Bi2TeS2 in Pnma by rev-vdW-DF2 => ΔHf -0.30 eV/atom
RbAlTe2 in I4/mcm by DFT (r2SCAN) => crystal density 4.38 g/cm^3, decomposition energy ΔEd (compound minus competing phases) 18 meV/atom, crystal binding energy relative to isolated atoms 3.19 eV/atom
monoclinic Ba4Ta2Se9 in C2/c, monoclinic by DFT (r2SCAN) => crystal density 5.67 g/cm^3, decomposition energy ΔEd (compound minus competing phases) 14 meV/atom, crystal binding energy relative to isolated atoms 4.81 eV/atom
NaTa7Nb2C9 in P1 by DFT (r2SCAN) => net magnetic moment μ 0.00 Bohr magnetons per atom
Co2FeN3 in Imm2, (010) surface by DFT (r2SCAN) => work function φ 4.99 eV
monoclinic Na8CaZnW2N8 (10-1) in C2, monoclinic by DFT (r2SCAN) => ionisation energy 4.11 eV
trigonal Mg11CdZn12O24 in P-3m1, trigonal by r2SCAN+rVV10 => energy separation to the next conduction band at the CBM 1.57 eV, closest approach in energy of the top valence band to the next lower band around the VBM 0.00 eV, effective hole mass mh* along the direction of smallest mass 2.13 m_e, maximum eigenvalue of the hole effective-mass tensor 39.2 m_e, abs(Ev↑ − Ev↓) 0.00 eV, energy separation to the next band at the valence band maximum 0.00 eV
orthorhombic WNi5Cu3 (001) in Pmm2, orthorhombic by DFT (r2SCAN) (remark: on the NiCu2 side of (001), next to Cu and Ni) => r2SCAN H2O(g) dissociative chemisorption barrier 0.11 eV, r2SCAN E_act for H2O_ads dissociation 0.68 eV, transition-state (TS) energy for H2O splitting at the r2SCAN level 0.11 eV, E_ads(dissociated H2O, adjacent fragments, r2SCAN) -0.99 eV